First-principles data

According to r2SCAN+rVV10, I4/mmm Pt2Si(112) on R32 Ni3S2(10-11), fit 3 has a separation work of 1.72 J/m², a smallest cross-interface atomic separation of 2.25 Å and a contact potential difference Φ(film) − Φ(substrate) of 0.629 eV.

According to r2SCAN+rVV10, a BaF2(111)/KF(100) junction has a separation work of 0.394 J/m², a smallest cross-interface atomic separation of 2.55 Å and an interface dipole barrier of 0.931 eV.

According to r2SCAN+rVV10, P212121 As2O5(110) on P4/nbm BaAl2Te4(100), fit 2 has a separation work of 0.669 J/m², a smallest cross-interface atomic separation of 1.75 Å and an interface dipole barrier of 1.31 eV.

At the r2SCAN+rVV10 level, I4/mmm TiAl3(112) on Fm-3m La(100) shows a separation work of 2.17 J/m², a smallest cross-interface atomic separation of 2.83 Å and a contact potential difference Φ(film) − Φ(substrate) of 1.37 eV.